DFT results

PBEsol predicts that a Ga-for-Al substitution (14-fold site) in tetragonal ZrMn4Al8 [I4/mmm] (12.5% Ga) has an average DOS within approximately ±0.4 eV of the Fermi level of 0.677 states/eV per atom. PBE+D3(BJ) predicts that a 2D slab of stibnite-type bismuth(III) sulfide (2 layers) has an average nearest-neighbor distance ⟨d_NN⟩ of 2.652 angstrom, a thickness t measured between outermost atomic centres of 10.77 angstrom and an average layer spacing d_avg of 5.680 angstrom. PBE predicts that orthorhombic AuCuSn2 [Imm2] has a unit-cell edge length a of 4.348 angstrom, a unit-cell edge length b of 10.70 angstrom, a lattice parameter c of 7.437 angstrom, a mass density of 9.563 g/cm3, an average nearest-neighbor distance ⟨d_NN⟩ of 2.690 angstrom and a shortest nearest-neighbor distance of 2.518 angstrom. BLYP gives the half-Heusler MnPtSb (110) surface (11.0 Å film) an average DOS within approximately ±0.2 eV of the Fermi level of 0.377 states/eV per atom, a spin polarization near E_F of 56.95 % and a maximum site-projected spin moment of 3.895 μ_B. PBE gives the (10-10) surface of Pb4S3Se [R-3m] (4.9 Å film) an ionization potential (IP) of 4.75 eV. MS2 gives trigonal Ti3Mo3C4Si2 [P3m1] an average DOS within approximately ±0.4 eV of the Fermi level of 0.478 states/eV per atom. PBE+D3(BJ) gives a sheet of TaSeTe [R3m] (2 layers) an energy of cleavage of 0.64 J/m2. optB88-vdW gives a P-for-O substitution in magnesia (1 in 16) (remark: doubtful: it includes the strain energy of another functional's geometry) a substitution energy E_sub of 9.88 eV.